wurtzite AlN with B on 8.33% of the cation sites ((0001) film at 0% biaxial strain, one quasi-random Al44B4N48 cell) was studied in LDA (remark: not checked against measurements), where its longitudinal bulk acoustic wave velocity along the c axis, open circuit equals 11.09 km s⁻¹.
(Zn, Zr)-codoped w-AlN with Zn on 16.7% and Zr on 16.7% of cation sites ((0001) thin film under +2% biaxial strain, one quasirandom Al32Zn8Zr8N48 supercell) was studied in r²SCAN+rVV10 (remark: not checked against measurements), where its longitudinal bulk acoustic wave velocity along the c axis, open circuit equals 8.16 km s⁻¹.
w-GaN:(Mg,O) with Mg substituting 4.17% of cations and O substituting 4.17% of anions (zero stress, one Ga46Mg2N46O2 special quasirandom structure (SQS)) was studied in r²SCAN+rVV10 (remark: not checked against measurements), where its longitudinal bulk acoustic wave velocity along the c axis, open circuit equals 8.08 km s⁻¹.
Within r2SCAN, wurtzite AlN with In on 8.33% of the cation sites (stress-free, one quasi-random Al44In4N48 cell) is found to have a longitudinal bulk acoustic wave velocity along the c axis, open circuit of 10.29 km s⁻¹.
wurtzite GaN with Be on 12.5% of the cation sites and Ti on 12.5% of the cation sites (stress-free, one quasi-random Ga36Be6Ti6N48 cell) was studied in r2SCAN (remark: not checked against measurements), where its longitudinal bulk acoustic wave velocity along the c axis, open circuit equals 7.82 km s⁻¹.
Within HSE06, wurtzite Al0.83Sc0.17N doped with 12.5% Lu on the cation sites (zero stress, one Al34Sc8Lu6N48 special quasirandom structure (SQS)) is found to have a longitudinal bulk acoustic wave velocity along the c axis, open circuit of 7.87 km s⁻¹.
Within r2SCAN, wurtzite Al0.83Sc0.17N with compensating vacancies on 4.17% of the cation sites and compensating vacancies on 4.17% of the N sites (stress-free, one quasi-random Al38Sc8N46 cell) is found to have a longitudinal bulk acoustic wave velocity along the c axis, open circuit of 8.94 km s⁻¹.
Within LDA, Si-doped wurtzite AlN with Si on 12.5% of cation sites and charge-compensating vacancies on 4.17% of cation sites (zero stress, one Al40Si6N48 special quasirandom structure (SQS)) is found to have a longitudinal bulk acoustic wave velocity along the c axis, open circuit of 10.69 km s⁻¹.
Within HSE06, (Zn, Zr)-codoped w-GaN with Zn on 8.33% and Zr on 8.33% of cation sites (zero stress, one Ga40Zn4Zr4N48 special quasirandom structure (SQS)) (remark: not checked against measurements) is found to have a longitudinal bulk acoustic wave velocity along the c axis, open circuit of 7.56 km s⁻¹.
(Li, Zr)-codoped w-GaN with Li on 4.17% and Zr on 8.33% of cation sites (zero stress, one Ga42Zr4Li2N48 special quasirandom structure (SQS)) was studied in r²SCAN+rVV10 (remark: not checked against measurements), where its longitudinal bulk acoustic wave velocity along the c axis, open circuit equals 7.59 km s⁻¹.
wurtzite AlN with Y on 16.7% of the cation sites ((0001) film at +1% biaxial strain, one quasi-random Al40Y8N48 cell) was studied in PBEsol (remark: not checked against measurements), where its longitudinal bulk acoustic wave velocity along the c axis, open circuit equals 8.86 km s⁻¹.
Within LDA, Hf-doped wurtzite AlN with Hf on 6.25% of cation sites and charge-compensating vacancies on 2.08% of cation sites ((0001) thin film under +2% biaxial strain, one quasirandom Al44Hf3N48 supercell) (remark: not checked against measurements) is found to have a longitudinal bulk acoustic wave velocity along the c axis, open circuit of 8.91 km s⁻¹.
wurtzite AlN with In on 4.17% of the cation sites (stress-free, one quasi-random Al46In2N48 cell) was studied in LDA, where its longitudinal bulk acoustic wave velocity along the c axis, open circuit equals 10.54 km s⁻¹.
(Mg, Si)-codoped w-GaN with Mg on 8.33% and Si on 8.33% of cation sites (zero stress, one Ga40Mg4Si4N48 special quasirandom structure (SQS)) was studied in HSE06 (remark: not checked against measurements), where its longitudinal bulk acoustic wave velocity along the c axis, open circuit equals 8.27 km s⁻¹.
wurtzite AlN with Ca on 16.7% of the cation sites and Ti on 16.7% of the cation sites ((0001) film at +1% biaxial strain, one quasi-random Al32Ca8Ti8N48 cell) was studied in r²SCAN+rVV10 (remark: not checked against measurements), where its longitudinal bulk acoustic wave velocity along the c axis, open circuit equals 8.71 km s⁻¹.
(Zn, Ti)-codoped w-Al0.67Sc0.33N with Zn on 8.33% and Ti on 8.33% of cation sites (zero stress, one Al24Sc16Ti4Zn4N48 special quasirandom structure (SQS)) was studied in r²SCAN+rVV10, where its longitudinal bulk acoustic wave velocity along the c axis, open circuit equals 7.97 km s⁻¹.